Within HSE, neutral V(Se) (next to 4 Pb and 2 Sn) in Pb2SnSeTe2 (space group No. 1) (24-atom cell) is found to have a calculated gap between the highest occupied and lowest unoccupied levels of 0.086 eV.